detailed balance with unit sticking on rev-vdW-DF2 predicts that Al(C2H5)Cl2 on Al/Ir-terminated IrAl(110) (remark: this method missed its lab check on binding energies) has a log10 of the desorption rate constant in s⁻¹ at 200 °C of -3.2, a log10 of the desorption rate constant in s⁻¹ at 300 °C of 0.5 and a log10 of the desorption rate constant in s⁻¹ at 400 °C of 3.0. detailed balance with unit sticking on RPBE//rev-vdW-DF2 gives AlH(N(CH3)2)2 adsorbed on Al-terminated Al3Ta(110) (remark: the same calculation in rev-vdW-DF2 missed its lab check on binding energies) a log10 of the desorption rate constant in s⁻¹ at 200 °C of 2.4, a log10 of the desorption rate constant in s⁻¹ at 300 °C of 5.4 and a log10 of the desorption rate constant in s⁻¹ at 400 °C of 7.5. detailed balance with unit sticking on r2SCAN+rVV10//rev-vdW-DF2 predicts that atomic Cl adsorbate on the Mo5Si3(110) surface with Si termination (remark: the same calculation in rev-vdW-DF2 missed its lab check on binding energies) has a log10 of the desorption rate constant in s⁻¹ at 200 °C of -27.1, a log10 of the desorption rate constant in s⁻¹ at 300 °C of -19.9 and a log10 of the desorption rate constant in s⁻¹ at 400 °C of -14.8. detailed balance with unit sticking on rev-vdW-DF2 predicts that TiI3 adsorbed on Si/Ti-terminated Ti5Si3(0001) (remark: this method missed its lab check on binding energies) has a log10 of the desorption rate constant in s⁻¹ at 200 °C of -33.7, a log10 of the desorption rate constant in s⁻¹ at 300 °C of -24.7 and a log10 of the desorption rate constant in s⁻¹ at 400 °C of -18.4. detailed balance with unit sticking on rev-vdW-DF2 gives Si2H6 surface species on a CoSi2(111) slab with silicon termination (remark: this method missed its lab check on binding energies; an adsorbed state has a lower form, perhaps behind a barrier) a log10 of the desorption rate constant in s⁻¹ at 200 °C of 11.9, a log10 of the desorption rate constant in s⁻¹ at 300 °C of 12.3 and a log10 of the desorption rate constant in s⁻¹ at 400 °C of 12.6. detailed balance with unit sticking on rev-vdW-DF2 gives SiI3N(CH3)2 adsorbate on the silicon-terminated (112) face of tetragonal-phase WSi2 (remark: this method missed its lab check on binding energies) a log10 of the desorption rate constant in s⁻¹ at 200 °C of 7.1, a log10 of the desorption rate constant in s⁻¹ at 300 °C of 9.1 and a log10 of the desorption rate constant in s⁻¹ at 400 °C of 10.6. detailed balance with unit sticking on rev-vdW-DF2 gives Si2H6 on Ni/Si-terminated NiSi(111) (remark: this method missed its lab check on binding energies; some starts fell apart, so it may be short-lived) a log10 of the desorption rate constant in s⁻¹ at 200 °C of 12.2, a log10 of the desorption rate constant in s⁻¹ at 300 °C of 12.9 and a log10 of the desorption rate constant in s⁻¹ at 400 °C of 13.4. detailed balance with unit sticking on optB88-vdW//rev-vdW-DF2 gives CH3C(CH2)CH3 adsorbed on the Ru (0001) facet (remark: the same calculation in rev-vdW-DF2 missed its lab check on binding energies) a log10 of the desorption rate constant in s⁻¹ at 200 °C of 3.1, a log10 of the desorption rate constant in s⁻¹ at 300 °C of 5.6 and a log10 of the desorption rate constant in s⁻¹ at 400 °C of 7.3. detailed balance with unit sticking on optB88-vdW//rev-vdW-DF2 predicts that CH3CHO adsorbed on the Ir (111) facet (remark: the same calculation in rev-vdW-DF2 missed its lab check on binding energies) has a log10 of the desorption rate constant in s⁻¹ at 200 °C of 9.3, a log10 of the desorption rate constant in s⁻¹ at 300 °C of 10.8 and a log10 of the desorption rate constant in s⁻¹ at 400 °C of 11.9. detailed balance with unit sticking on RPBE//rev-vdW-DF2 gives NO on N/Ti-terminated TiN(100) (remark: the same calculation in rev-vdW-DF2 missed its lab check on binding energies) a log10 of the desorption rate constant in s⁻¹ at 200 °C of 4.1, a log10 of the desorption rate constant in s⁻¹ at 300 °C of 6.3 and a log10 of the desorption rate constant in s⁻¹ at 400 °C of 7.9. detailed balance with unit sticking on r2SCAN+rVV10//rev-vdW-DF2 predicts that MoF4 adsorbed on Mo(110) (remark: the same calculation in rev-vdW-DF2 missed its lab check on binding energies) has a log10 of the desorption rate constant in s⁻¹ at 200 °C of -27.8, a log10 of the desorption rate constant in s⁻¹ at 300 °C of -19.6 and a log10 of the desorption rate constant in s⁻¹ at 400 °C of -13.9. detailed balance with unit sticking on rev-vdW-DF2 predicts that SiH3F adsorbed on Si-terminated C54-TiSi2(111) (remark: this method missed its lab check on binding energies; some starts fell apart, so it may be short-lived) has a log10 of the desorption rate constant in s⁻¹ at 200 °C of 11.2, a log10 of the desorption rate constant in s⁻¹ at 300 °C of 12.0 and a log10 of the desorption rate constant in s⁻¹ at 400 °C of 12.4. detailed balance with unit sticking on r2SCAN+rVV10//rev-vdW-DF2 gives CFCOH adsorbed on the Rh (211) facet (remark: the same calculation in rev-vdW-DF2 missed its lab check on binding energies; the slab's lower magnetic state isn't used) a log10 of the desorption rate constant in s⁻¹ at 200 °C of -36.3, a log10 of the desorption rate constant in s⁻¹ at 300 °C of -26.7 and a log10 of the desorption rate constant in s⁻¹ at 400 °C of -20.0. detailed balance with unit sticking on rev-vdW-DF2 predicts that Mo((CH3)3CN)2(N(CH3)2)2 adsorbed on Si-terminated hexagonal MoSi2(10-11) (remark: this method missed its lab check on binding energies; some starts fell apart, so it may be short-lived) has a log10 of the desorption rate constant in s⁻¹ at 200 °C of 0.6, a log10 of the desorption rate constant in s⁻¹ at 300 °C of 4.7 and a log10 of the desorption rate constant in s⁻¹ at 400 °C of 7.5. detailed balance with unit sticking on optB88-vdW//rev-vdW-DF2 gives Al(acac)Cl2 adsorbed on Al-terminated θ-CuAl2(001) (acac: acetylacetonate) (remark: the same calculation in rev-vdW-DF2 missed its lab check on binding energies; an adsorbate has partly split) a log10 of the desorption rate constant in s⁻¹ at 200 °C of -4.2, a log10 of the desorption rate constant in s⁻¹ at 300 °C of -0.1 and a log10 of the desorption rate constant in s⁻¹ at 400 °C of 2.8. detailed balance with unit sticking on r2SCAN+rVV10//rev-vdW-DF2 gives AlHF2 adsorbed on Al/Ni-terminated NiAl(110) (remark: the same calculation in rev-vdW-DF2 missed its lab check on binding energies) a log10 of the desorption rate constant in s⁻¹ at 200 °C of -7.1, a log10 of the desorption rate constant in s⁻¹ at 300 °C of -2.9 and a log10 of the desorption rate constant in s⁻¹ at 400 °C of 0.0. detailed balance with unit sticking on r2SCAN+rVV10//rev-vdW-DF2 predicts that the SiI3CH3/HfSi(210) adsorption system (Si-terminated surface, crystal axes chosen so that b < c < a) (remark: the same calculation in rev-vdW-DF2 missed its lab check on binding energies; an adsorbate has partly split; some starts fell apart, so it may be short-lived) has a log10 of the desorption rate constant in s⁻¹ at 200 °C of -7.5, a log10 of the desorption rate constant in s⁻¹ at 300 °C of -3.3 and a log10 of the desorption rate constant in s⁻¹ at 400 °C of -0.3. detailed balance with unit sticking on rev-vdW-DF2 gives CO* on the Si-terminated RhSi(011) surface (MnP structure type, axes b < a < c) (remark: this method missed its lab check on binding energies) a log10 of the desorption rate constant in s⁻¹ at 200 °C of 3.1, a log10 of the desorption rate constant in s⁻¹ at 300 °C of 5.3 and a log10 of the desorption rate constant in s⁻¹ at 400 °C of 6.9. detailed balance with unit sticking on optB88-vdW//rev-vdW-DF2 predicts that CH3CH2CH2CH3 on the Ru/Si-terminated CsCl-type RuSi(110) surface (remark: the same calculation in rev-vdW-DF2 missed its lab check on binding energies) has a log10 of the desorption rate constant in s⁻¹ at 200 °C of 10.5, a log10 of the desorption rate constant in s⁻¹ at 300 °C of 11.3 and a log10 of the desorption rate constant in s⁻¹ at 400 °C of 11.9. detailed balance with unit sticking on optB88-vdW//rev-vdW-DF2 predicts that NO surface species on a RuAl(100) slab with aluminum termination (remark: the same calculation in rev-vdW-DF2 missed its lab check on binding energies) has a log10 of the desorption rate constant in s⁻¹ at 200 °C of -18.6, a log10 of the desorption rate constant in s⁻¹ at 300 °C of -12.4 and a log10 of the desorption rate constant in s⁻¹ at 400 °C of -8.0. detailed balance with unit sticking on optB88-vdW//rev-vdW-DF2 gives AlH(CH3)Br adsorbed on the Al-terminated (110) surface of γ-TiAl (remark: the same calculation in rev-vdW-DF2 missed its lab check on binding energies; some starts fell apart, so it may be short-lived) a log10 of the desorption rate constant in s⁻¹ at 200 °C of -0.9, a log10 of the desorption rate constant in s⁻¹ at 300 °C of 2.3 and a log10 of the desorption rate constant in s⁻¹ at 400 °C of 4.5. detailed balance with unit sticking on rev-vdW-DF2 gives CH2NH adsorbed at the Ni-terminated (100) face of δ-Ni2Si, with axes b < a < c (remark: this method missed its lab check on binding energies) a log10 of the desorption rate constant in s⁻¹ at 200 °C of 1.9, a log10 of the desorption rate constant in s⁻¹ at 300 °C of 4.6 and a log10 of the desorption rate constant in s⁻¹ at 400 °C of 6.5. detailed balance with unit sticking on rev-vdW-DF2 gives HN(CH3)2 adsorbed on Al/Rh-terminated RhAl(110) (remark: this method missed its lab check on binding energies) a log10 of the desorption rate constant in s⁻¹ at 200 °C of 5.9, a log10 of the desorption rate constant in s⁻¹ at 300 °C of 7.8 and a log10 of the desorption rate constant in s⁻¹ at 400 °C of 9.1. detailed balance with unit sticking on r2SCAN+rVV10//rev-vdW-DF2 predicts that CH3C(CH3)O surface species on an Al3Ti(110) slab with aluminum termination (remark: the same calculation in rev-vdW-DF2 missed its lab check on binding energies) has a log10 of the desorption rate constant in s⁻¹ at 200 °C of 6.0, a log10 of the desorption rate constant in s⁻¹ at 300 °C of 8.2 and a log10 of the desorption rate constant in s⁻¹ at 400 °C of 9.7. detailed balance with unit sticking on r2SCAN+rVV10//rev-vdW-DF2 predicts that Zn(C2H5)(acac) adsorbed on the Cu(111) surface (acac: acetylacetonate) (remark: the same calculation in rev-vdW-DF2 missed its lab check on binding energies) has a log10 of the desorption rate constant in s⁻¹ at 200 °C of 0.4, a log10 of the desorption rate constant in s⁻¹ at 300 °C of 3.4 and a log10 of the desorption rate constant in s⁻¹ at 400 °C of 5.5. detailed balance with unit sticking on optB88-vdW//rev-vdW-DF2 gives Al(iPr-amd)(CH3)2 adsorbed on Al/Co-terminated CoAl(110) (iPr-amd: N,N'-diisopropylacetamidinate) (remark: the same calculation in rev-vdW-DF2 missed its lab check on binding energies) a log10 of the desorption rate constant in s⁻¹ at 200 °C of 6.9, a log10 of the desorption rate constant in s⁻¹ at 300 °C of 9.5 and a log10 of the desorption rate constant in s⁻¹ at 400 °C of 11.3. detailed balance with unit sticking on RPBE//rev-vdW-DF2 gives CH3C(CH2)NCCH2 surface species on a NiSi2(111) slab with silicon termination (remark: the same calculation in rev-vdW-DF2 missed its lab check on binding energies) a log10 of the desorption rate constant in s⁻¹ at 200 °C of 7.8, a log10 of the desorption rate constant in s⁻¹ at 300 °C of 9.9 and a log10 of the desorption rate constant in s⁻¹ at 400 °C of 11.3. detailed balance with unit sticking on rev-vdW-DF2 predicts that CH3I surface species on a Mo3Si(110) slab with silicon termination (remark: this method missed its lab check on binding energies) has a log10 of the desorption rate constant in s⁻¹ at 200 °C of 7.8, a log10 of the desorption rate constant in s⁻¹ at 300 °C of 9.0 and a log10 of the desorption rate constant in s⁻¹ at 400 °C of 9.8. detailed balance with unit sticking on optB88-vdW//rev-vdW-DF2 predicts that CH2NH on Al/Sc-terminated Al3Sc(111) (remark: the same calculation in rev-vdW-DF2 missed its lab check on binding energies) has a log10 of the desorption rate constant in s⁻¹ at 200 °C of -4.5, a log10 of the desorption rate constant in s⁻¹ at 300 °C of -0.7 and a log10 of the desorption rate constant in s⁻¹ at 400 °C of 2.0. detailed balance with unit sticking on r2SCAN+rVV10//rev-vdW-DF2 gives CH3NH2 adsorbed on the W (110) facet (remark: the same calculation in rev-vdW-DF2 missed its lab check on binding energies) a log10 of the desorption rate constant in s⁻¹ at 200 °C of 1.2, a log10 of the desorption rate constant in s⁻¹ at 300 °C of 3.8 and a log10 of the desorption rate constant in s⁻¹ at 400 °C of 5.6. detailed balance with unit sticking on r2SCAN+rVV10//rev-vdW-DF2 predicts that N2H4 adsorbed on the Ni (111) facet (remark: the same calculation in rev-vdW-DF2 missed its lab check on binding energies) has a log10 of the desorption rate constant in s⁻¹ at 200 °C of 2.3, a log10 of the desorption rate constant in s⁻¹ at 300 °C of 4.8 and a log10 of the desorption rate constant in s⁻¹ at 400 °C of 6.6. detailed balance with unit sticking on r2SCAN+rVV10//rev-vdW-DF2 predicts that NbI5 adsorbed on Si-terminated NbSi2(10-12) (remark: the same calculation in rev-vdW-DF2 missed its lab check on binding energies; some starts fell apart, so it may be short-lived) has a log10 of the desorption rate constant in s⁻¹ at 200 °C of -19.5, a log10 of the desorption rate constant in s⁻¹ at 300 °C of -13.0 and a log10 of the desorption rate constant in s⁻¹ at 400 °C of -8.4.